DFT results

With LDA + Landauer transport, we obtain for Co occupying Al sites at a symmetric tilt boundary in CsCl-type RuAl (Σ = 5, boundary plane (210), tilt axis [001]) (2.51 solute atoms per nm²) (remark: the same calculation in r2SCAN missed its lab check on pure metals' clean boundaries; the functionals differ widely on the added resistance; what a magnetic solute adds depends strongly on the functional; the functionals differ on the solute's moment; may not be converged) a specific resistance added to the clean boundary's of 0.040 fΩ m², a specific resistance of 1.72 fΩ m², a mean electron reflection probability of 69.8 % and a Landauer conductance per area of 0.4048 ×10¹⁵ S/m². With DFT (r2SCAN), we obtain for a Ga atom (bonded to 4 O; to 5 O without the defect; 3.45 Å from the defect) at interstitial H (charge -1; as a hydroxyl; nearest metals Ga at 2.4 Å, Ga at 2.5 Å, Ga at 2.8 Å, Ga at 3.0 Å and Ga at 3.0 Å) in a-Ga2O3 (remark: not checked against measurements; a learned potential made the glass; metals trap two of the electrons; includes a lasting rearrangement of the glass; without the cell's charged background, about 0.2 eV higher per unit of positive charge; with the core hole its sign may differ) an initial-state Ga 1s binding-energy shift (relative to its element's mean in the defect-free film) of 0.72 eV and an initial-state Ga 1s binding-energy shift (relative to the same atom without the defect) of 0.56 eV. Calculations on Mn on Ge's site in diamond-cubic Ge (space group Fd-3m) (at the measured lattice, charge -1, spin 2, about Cs symmetry, nucleus: Ge with 3 Ge at 2.43 to 2.44 Å and 1 Mn at 2.46 Å, 2.46 Å from the atom with the most spin) with hybrid DFT (HSE06) yield a net spin on the atom (in its Voronoi cell) of -0.014 electrons, a net s spin on the atom (in its PAW sphere) of -0.005 electrons, a net p spin on the atom (in its PAW sphere) of -0.036 electrons and a net d spin on the atom (in its PAW sphere) of 0.007 electrons. Calculations on initially bare monoclinic ZrO2(-111), after adsorbing 10.5 HBr per nm² (1.33 nm² cell) with r2SCAN+rVV10 (remark: a rebuilt layer, which a real surface needn't reach) yield a mean Bader charge before the modification (lifted surface O bonded to 3 H of the added atoms) of -1.21 e and a mean Bader charge after the modification (lifted surface O bonded to 3 H of the added atoms) of -1.21 e. With r2SCAN ΔSCF on r2SCAN+rVV10 geometries, we obtain for a Zr atom (in Cl2Zr; bonded to 2 Cl, and to 3 O of the surface) of the adsorbed product of the step O-H* + O-ZrCl3* → (O)2ZrCl2* + HCl (earlier: ZrCl4 binds at O-H and loses Cl as HCl) on hydroxylated α-Al2O3(0001) surface with 15.3 bridging OH groups per nm² (coverage 0.73 per nm²) (remark: not checked against measurements; the product may have lower forms; less sure for a transition metal in a compound) a core-level Zr 3d5/2 binding-energy shift (relative to Zr bonded to 4 Cl in gaseous ZrCl4) of -3.42 eV, an initial-state part of the Zr 3d5/2 shift (relative to Zr bonded to 4 Cl in gaseous ZrCl4) of -2.66 eV and a final-state (screening) part of the Zr 3d5/2 shift (relative to Zr bonded to 4 Cl in gaseous ZrCl4) of -0.76 eV. With r2SCAN on r2SCAN+rVV10 geometries, we obtain for a surface Hf atom (bonded to 3 O and 4 F, and to N of the adsorbate; 2.2 Å below the adsorbate-free surface's top heavy atom) beside intact adsorbed benzotriazole on fluorinated m-HfO2(-111) slab with 18.3 F atoms per nm² of surface (coverage 0.76 per nm²) (remark: the surface is metastable, as it has a lower form; a bond of the surface opens) a Bader charge of Hf (ground state) of 2.69 e and a Bader charge of Hf (with the core hole, counting its charge) of 2.87 e. Calculations on (10-10) cleavage with C replacing N atoms at the fracture plane in AlN (aluminium nitride) (space group P6_3mc, no. 186) (wurtzite structure, 1.62 C per nm² or 1 per 4 primitive cells of the plane, neutral cell, cut between atomic planes 1.79 Å apart, with Al and N outermost on both sides, with C on the relaxed surface after cleaving) with DFT (r2SCAN) yield a Bader charge of C of -2.22 e, a shortest C-Al distance of 1.873 Å, a height of C above the outermost host atom of 0.10 Å and a magnetic moment of C of 0.41 μB. Calculations on the band of the O-H stretch of weakly hydrogen-bonded OH bonded to Si (one mode per cell) at the reacting site after the step O-H* + Si(nPr)(OMe)3 → O-Si(OMe)3* + C3H8 on α-cristobalite SiO2(101) with 4.9 single silanols per nm² (1.6 nm² cell) with rev-vdW-DF2 (remark: not checked against measurements; the product may have lower forms) yield an infrared intensity (per cell, field normal to the surface) of 7.8 km/mol. Calculations on monoclinic (P21/c) ZrO2 with Ho on 12.5% of the cation sites and compensating vacancies on 3.12% of the O sites (stress-free, one quasi-random Zr28Ho4O62 cell) with HSE06 on r2SCAN+rVV10 geometries (remark: not checked against measurements; 4f levels left out) yield a calculated band gap (counting any defect levels) of 5.06 eV. Calculations on an Y dopant on a C site in 3C-carborundum (space group F-43m, no. 216) (charge +3, Y relaxed off the site) with HSE06 (partly with r2SCAN force constants) + T-matrix (remark: not checked against measurements; the defect's scattering is probably a little low; a charged defect's resonance can depend on the cell's size; from a small supercell, whose images affect the defect strongly) yield a lowest resonant phonon-scattering frequency (sharp or broad, from the scattering phase shifts) of 2.4 THz. With HSE06 ΔSCF on r2SCAN+rVV10 geometries, we obtain for a surface Si atom (bonded to 3 Si, and to Al of the adsorbate; 1.1 Å below the adsorbate-free surface's top heavy atom; one of 2 alike) beside reacted AlMe2Cl (split into CH3AlCl (on Si) and CH3 (on Si)) on bare Si(111), with adatoms and rest atoms (2×2) (coverage 0.65 per nm²) (remark: its lab check passed, but had no case like this; the real surface's full reconstruction is left out; other products may be lower) a core-level Si 2p3/2 binding energy (from the vacuum level of the adsorbate-free surface, calibrated to one measured line) of 103.83 eV and a core-level Si 2p3/2 binding-energy shift (relative to the substrate's own line) of -0.27 eV. With DFT (r2SCAN), we obtain for an interstitial Ti atom in HfSiO4 (hafnium(IV) silicate) (space group I4_1/amd, no. 141) (remark: the spin is unsure; a lower state may be missing) a unpaired electrons (charge +4) of 0.0, a unpaired electrons (charge +3) of 1, a unpaired electrons (charge +2) of 2, a unpaired electrons (charge -1) of 1, a unpaired electrons (charge -2) of 2 and a local moment on the Ti atom (charge +3, in its PAW sphere) of 0.75 μB.